## AlCa$_2$SbO$_6$ (space group P2$_1$/c), free holes
HSE06 + spin-orbit coupling results
S at carrier concentration 1e+18 cm⁻³ and T = 900 K: 841 μV/K
S at carrier concentration 1e+19 cm⁻³ and T = 900 K: 643 μV/K
S at carrier concentration 1e+20 cm⁻³ and T = 900 K: 445 μV/K
S at carrier concentration 1e+21 cm⁻³ and T = 900 K: 251 μV/K

## pentaniobium trisilicide (space group I4/mcm), T = 300 K
r²SCAN results
remark: metallic, and in good metals electrons carry most of the heat; the lattice part leaves out scattering by electrons, so may be too high
electronic heat conductivity λ$_e$ at 300 K by the Wiedemann–Franz–Lorenz law: 29 W/m·K
κ$_L$ along a: 13 W/m·K
b-axis lattice thermal conductivity: 13 W/m·K
κ$_{ph}$ ∥ c: 12 W/m·K

## Te2SO7 (space group Pmn21), electrons
HSE06 + spin-orbit coupling results
S at carrier concentration 1e+18 cm⁻³ and T = 600 K: -706 μV/K
S at carrier concentration 1e+19 cm⁻³ and T = 600 K: -508 μV/K
S at carrier concentration 1e+20 cm⁻³ and T = 600 K: -313 μV/K
S at carrier concentration 1e+21 cm⁻³ and T = 600 K: -141 μV/K

## Li2In2SiS6 (space group Cc)
r²SCAN results
elastic constant C$_{44}$: 17.2 GPa
elastic constant C$_{55}$: 20.8 GPa
elastic constant C$_{66}$: 19.7 GPa
elastic constant C$_{15}$: -5.2 GPa
elastic constant C$_{25}$: -0.9 GPa
elastic constant C$_{35}$: -3.2 GPa

## Ca11Al14O32 (space group C2)
r²SCAN results
remark: signs depend on the cell's orientation
piezoelectric strain coefficient d$_{34}$: -3.9 pC/N
piezoelectric strain coefficient d$_{36}$: -0.1 pC/N

## MoAl$_2$F$_9$ (space group P$\bar{3}$m1)
r²SCAN+U results
volume per atom: 13.4 A^3/atom

## yttrium orthotantalate (space group P2$_1$/c)
r²SCAN results
constant-volume temperature coefficient of the bandgap at 300 K: -0.79 meV/K
constant-volume zero-point band-gap renormalisation: -594 meV
fixed-lattice el-ph ΔE$_g$(300 K) including ZPR: -724 meV

## Mg$_2$Si$_5$N$_8$ (space group Cc), T = 600 K
r²SCAN results
a-axis lattice thermal conductivity of a single 100 nm grain: 3.7 W/m·K
grain-interior phonon thermal conductivity parallel to b at 100 nm grain size: 3.2 W/m·K
intragrain lattice thermal conductivity along c for a grain size of 100 nm: 4.1 W/m·K

## La3AlS6 (space group Cmc21)
r²SCAN+rVV10 results
ω$_{max}$: 467 1/cm
frequency of the highest longitudinal optical (LO) mode at the Γ point: 467 1/cm
average phonon frequency: 202 1/cm
equivalent Debye temperature for the first phonon frequency moment: 387 K
largest phonon band gap: 48 1/cm
E$_{ZPE}$: 37.6 meV atom⁻¹

## PdLi$_2$P$_2$O$_7$ (space group Imma), T = 300 K
r²SCAN results
lattice thermal conductivity: 5.0 W/m·K
phonon thermal conductivity of the isotopically pure crystal: 5.1 W/m·K
lattice thermal conductivity κ$_L$ for 100 nm grains: 3.5 W/m·K
lattice thermal diffusivity: 2.3 mm²/s
ρc_v: 2.16 MJ/(m³ K)
mode-heat-capacity-weighted average anharmonic linewidth as a percentage of frequency: 1.7

## YTaP$_2$O$_{12}$S (space group Cc)
r²SCAN results
remark: signs depend on the cell's orientation
electro-optic tensor element r$_{51}$: -0.56 pm/V
electro-optic tensor element r$_{31}$: -0.29 pm/V
electro-optic tensor element r$_{53}$: -0.25 pm/V
electro-optic tensor element r$_{62}$: -0.01 pm/V

## Mg$_2$Na$_2$AsP (space group P4mm)
r²SCAN results
u$_{rms}$,∥c(Na, 298 K): 0.129 Å
square root of the mean-square displacement (MSD) of Na along an axis normal to c at 298 K: 0.199 Å
u$_{rms}$,∥c(Mg, 298 K): 0.117 Å
square root of the mean-square displacement (MSD) of Mg along an axis normal to c at 298 K: 0.094 Å
u$_{rms}$,∥c(As, 298 K): 0.098 Å
square root of the mean-square displacement (MSD) of As along an axis normal to c at 298 K: 0.096 Å

## Mg$_2$Ba$_2$As$_3$ (space group C2/m), free holes
HSE06 + spin-orbit coupling results
S at carrier concentration 1e+18 cm⁻³ and T = 600 K: 580 μV/K
S at carrier concentration 1e+19 cm⁻³ and T = 600 K: 383 μV/K
S at carrier concentration 1e+20 cm⁻³ and T = 600 K: 188 μV/K
S at carrier concentration 1e+21 cm⁻³ and T = 600 K: 11 μV/K

## GaV3O9 (space group C2/c), holes
r²SCAN + spin-orbit coupling results
remark: The holes are so heavy that they may hop rather than move in bands, which the calculation assumes
maximum PF/τ at 300 K: 8.3 ×10¹⁰ W/(m K² s)
maximum PF/τ at 600 K: 9.1 ×10¹⁰ W/(m K² s)
maximum PF/τ at 900 K: 9.6 ×10¹⁰ W/(m K² s)

## palladium(IV) fluoride (space group Fdd2)
r²SCAN results
wavenumber ν̃ of the most intense IR line: 542 1/cm
maximum IR mode intensity: 308 km/mol
sum of IR intensities: 900 km/mol
highest longitudinal-optic (LO) polar mode frequency: 687 1/cm

## ordered In$_{0.5}$Al$_{0.5}$N (space group Pmc2$_1$)
r²SCAN results
remark: signs depend on the cell's orientation
piezoelectric coefficient e15: 0.41 C/m²
piezoelectric coefficient e24: 0.42 C/m²
piezoelectric coefficient e31: 0.56 C/m²
piezoelectric coefficient e32: 0.61 C/m²
piezoelectric coefficient e33: -1.17 C/m²

## SrCaZnAsP (space group Cmc21)
r²SCAN results
square root of the per-axis mean-square displacement (MSD) of Sr at 0 K: 0.046 Å
square root of the per-axis mean-square displacement (MSD) of Ca at 0 K: 0.050 Å
square root of the per-axis mean-square displacement (MSD) of Zn at 0 K: 0.048 Å
square root of the per-axis mean-square displacement (MSD) of As at 0 K: 0.043 Å
square root of the per-axis mean-square displacement (MSD) of P at 0 K: 0.051 Å

## ordered W$_{0.5}$Mo$_{0.5}$Se$_2$ (space group P$\bar{6}$m2)
r²SCAN+rVV10 and r²SCAN results
Fröhlich α (holes): 0.026
hole polaron binding energy: 0.89 meV
h⁺ polaron eff. mass: 0.92 m_e
average longitudinal optical (LO) phonon energy: 34 meV

## kawazulite (Bi$_2$Te$_2$Se)
HSE06 + spin-orbit coupling results
thermoelectric power of the undoped crystal at 300 K with density-of-states scattering: -427 μV/K
thermoelectric power of the undoped crystal at 600 K with density-of-states scattering: -226 μV/K
thermoelectric power of the undoped crystal at 900 K with density-of-states scattering: -164 μV/K

## Rh$_5$FeSc$_2$B$_2$ (space group P4/mbm)
PBEsol results
resistivity ρ$_a$ at T = 300 K: 76 micro-ohm cm
electrical resistivity along the c axis at 300 K: 19 micro-ohm cm

## Ga$_7$Te$_{10}$ (space group R32)
r²SCAN and r²SCAN+rVV10 results
electronic contribution to the dielectric constant: 9.02
vibrational part of the static dielectric constant: 2.77
refractive index: 3.00
Δn: 0.118
reflectivity below the band gap: 0.251
electronic dipole polarizability: 92.9 Å³ per formula unit

## ordered Sn$_{0.5}$Si$_{0.5}$F$_3$ (space group C2/c)
r²SCAN results
ω$_{max}$: 850 1/cm
frequency of the highest longitudinal optical (LO) mode at the Γ point: 850 1/cm
average phonon frequency: 336 1/cm
equivalent Debye temperature for the first phonon frequency moment: 645 K
largest phonon band gap: 64 1/cm
E$_{ZPE}$: 62.6 meV atom⁻¹

## Sr$_3$Ge$_2$P$_4$ (space group P2$_1$/c)
r²SCAN+rVV10 results
shortest Ge–P bond length: 2.31 Å
shortest Sr–P bond length: 3.03 Å

## copper(II) oxide (space group P4$_2$/mmc)
r²SCAN results
pressure derivative of the highest mode frequency: 4.2 cm-1/GPa
Gruneisen parameter of the highest phonon mode: 1.07
minimum phonon Gruneisen parameter with a low-frequency cutoff of 50 cm-1: -0.07
B$_0$: 159 GPa